{"formula": "α-Al2O3 (0001) (hydroxylated, bridging OH: 15.3 nm⁻²)", "case": "Ta atom (bonded to 5 O, and to O of the surface) of intact adsorbed Ta(OEt)5, coverage 0.73 per nm²", "xc": "HSE06 ΔSCF on r²SCAN+rVV10 geometries", "remark": "its lab check passed, but had no case like this; its calibration, in a metal, may not carry over; less sure for a transition metal in a compound", "Ta 4f7/2 core-level binding energy (CLBE, from the surface's pre-adsorption vacuum level, aligned to one measured peak) [eV]": 30.69}
{"formula": "bare NiSi(010), in the setting Pnma, whose b is the shortest axis", "case": "Ta atom (bonded to 5 F, and to Ni of the surface) of intact adsorbed TaF5, coverage 0.89 per nm²", "xc": "r²SCAN ΔSCF on r²SCAN+rVV10 geometries", "remark": "its lab check passed, but had no case like this; the thin slab distorts; the surface is metastable, as it has a lower form; partly dissociated, with a bond stretched by over 18%; its calibration, in a metal, may not carry over; at best metastable, as a reacted form is lower; less sure for a transition metal in a compound", "binding energy of the Ta 4f7/2 photoemission line (zero at the Fermi level, calibrated using one measured line) [eV]": 26.37}
{"formula": "bare θ-TaN(0001), ending in Ta", "case": "surface Ta atom (bonded to H and 3 N, and to Si of the adsorbate; level with the adsorbate-free surface's top heavy atom) beside reacted SiMe3(NMe2) (split into C4H12NSi (on Ta), CH2 (on Ta) and H (on Ta)), coverage 1.12 per nm²", "xc": "r²SCAN ΔSCF on r²SCAN+rVV10 geometries", "remark": "its lab check passed, but had no case like this; the surface is metastable, as it has a lower form; its calibration, in a metal, may not carry over; other products may be lower", "binding energy of the Ta 4f7/2 photoemission line (zero at the Fermi level, calibrated using one measured line) [eV]": 22.61}
{"formula": "bare Ta(110)", "case": "surface Ta atom (bonded to H and 10 Ta; level with the adsorbate-free surface's top heavy atom; one of 4 alike) beside reacted SiH4 (split into SiH (on Ta) and 3 × H (on Ta)), coverage 0.81 per nm²", "xc": "RPBE ΔSCF on r²SCAN+rVV10 geometries", "remark": "its lab check passed, but had no case like this; other products may be lower", "binding energy of the Ta 4f7/2 photoemission line (zero at the Fermi level, calibrated using one measured line) [eV]": 21.86, "ΔE_B(Ta 4f7/2) relative to the substrate line [eV]": 0.30}
{"formula": "bare TiN (100) substrate", "case": "Ta atom (bonded to 5 F, and to N of the surface) of intact adsorbed TaF5, coverage 0.86 per nm²", "xc": "RPBE ΔSCF on r²SCAN+rVV10 geometries", "remark": "its lab check passed, but had no case like this; its calibration, in a metal, may not carry over; less sure for a transition metal in a compound", "binding energy of the Ta 4f7/2 photoemission line (zero at the Fermi level, calibrated using one measured line) [eV]": 25.46}
{"formula": "a-InGaZnO4 with OH coverage of 6.9 nm⁻²", "case": "Ta atom (in C12H29N3Ta; bonded to 3 N, and to 2 O of the surface) of the adsorbed product of the step O-H* + Ta(NtBu)(NEt2)3 → O-Ta(NtBu)(NEt2)2* + HNEt2, coverage 0.86 per nm²", "xc": "r²SCAN ΔSCF on r²SCAN+rVV10 geometries", "remark": "its lab check passed, but had no case like this; one small patch, and a learned potential made the glass; the surface is metastable, as it has a lower form; its calibration, in a metal, may not carry over; the product may have lower forms; less sure for a transition metal in a compound", "Ta 4f7/2 core-level binding energy (CLBE, from the surface's pre-adsorption vacuum level, aligned to one measured peak) [eV]": 28.96}
{"formula": "a-HfO2 with OH coverage of 6.7 nm⁻²", "case": "Ta atom (bonded to 5 N, and to O of the surface) of intact adsorbed Ta(NMe2)5, coverage 0.84 per nm²", "xc": "PBEsol ΔSCF on r²SCAN+rVV10 geometries", "remark": "its lab check passed, but had no case like this; one small patch, and a learned potential made the glass; its calibration, in a metal, may not carry over; a bond of the surface opens; less sure for a transition metal in a compound", "Ta 4f7/2 core-level binding energy (CLBE, from the surface's pre-adsorption vacuum level, aligned to one measured peak) [eV]": 28.83}
{"formula": "uncovered (111) face of aluminum", "case": "Ta atom (bonded to 5 Cl, and to 4 Al of the surface) of intact adsorbed TaCl5, coverage 0.91 per nm²", "xc": "r²SCAN ΔSCF on r²SCAN+rVV10 geometries", "remark": "its lab check passed, but had no case like this; its calibration, in a metal, may not carry over; less sure for a transition metal in a compound", "binding energy of the Ta 4f7/2 photoemission line (zero at the Fermi level, calibrated using one measured line) [eV]": 23.97}
{"formula": "(101) surface of α-cristobalite SiO2 with a single-silanol density of 4.9 nm⁻²", "case": "Ta atom (in C6H20N4Ta; bonded to 4 N, and to O of the surface) of the adsorbed product of the step O-Ta(NMe2)4* + NH3 → O-Ta(NH2)(NMe2)3* + HNMe2 (earlier: Ta(NMe2)5 binds at O-H and loses NMe2 as HNMe2), coverage 0.61 per nm²", "xc": "r²SCAN ΔSCF on r²SCAN+rVV10 geometries", "remark": "its lab check passed, but had no case like this; its calibration, in a metal, may not carry over; the product may have lower forms; less sure for a transition metal in a compound", "Ta 4f7/2 core-level binding energy (CLBE, from the surface's pre-adsorption vacuum level, aligned to one measured peak) [eV]": 30.68}